First-principles data

* gaseous imidazole⁺, doublet, cation of: imidazole: ωB97X-D3(BJ) Hirshfeld spin density on the NH group 0.03, Hirshfeld spin population ρs of the N center without bonds to H -0.01